formula, space group, case, functional, remark, result
PbSnSTe, R3m, -, PET-MAD-S 1.6 (machine-learned potential), -, elastic constant C11 25.24 GPa; elastic constant C12 63.09 GPa; elastic constant C13 20.22 GPa; elastic constant C33 26.30 GPa; elastic constant C44 -100.2 GPa; highest zone-centre vibration of the computed cell 162.8 cm⁻¹
FeCoPdNi, R3m, -, PET-OMat-S (machine-learned potential), -, elastic constant C11 260.7 GPa; elastic constant C12 114.6 GPa; elastic constant C13 91.56 GPa; elastic constant C33 297.0 GPa; elastic constant C44 -8.05 GPa; highest zone-centre vibration of the computed cell 258.7 cm⁻¹
LaLuY2O6, P3m1, 1 + 1 superlattice, MACE-MPA-0 (machine-learned potential), -, elastic constant C11 208.6 GPa; elastic constant C12 142.0 GPa; elastic constant C13 94.77 GPa; elastic constant C33 161.0 GPa; elastic constant C44 73.14 GPa
SbAsFeGaO6, R3, 1 + 1 superlattice, MACE-MPA-0 (machine-learned potential), not the ground state, elastic constant C11 181.0 GPa; elastic constant C12 109.5 GPa; elastic constant C13 25.69 GPa; elastic constant C33 114.9 GPa; elastic constant C44 -18.18 GPa; highest zone-centre vibration of the computed cell 714.1 cm⁻¹
WCo2Al, P4/mmm, -, PET-OMat-S (machine-learned potential), -, elastic constant C11 370.9 GPa; elastic constant C12 90.77 GPa; elastic constant C13 171.1 GPa; elastic constant C33 240.2 GPa; elastic constant C44 101.7 GPa; highest zone-centre vibration of the computed cell 303.4 cm⁻¹
Sn2ZrRuO6, R3m, -, MACE-MPA-0 (machine-learned potential), -, elastic constant C11 171.3 GPa; elastic constant C12 107.9 GPa; elastic constant C13 80.23 GPa; elastic constant C33 163.3 GPa; elastic constant C44 -195.1 GPa; highest zone-centre vibration of the computed cell 726.5 cm⁻¹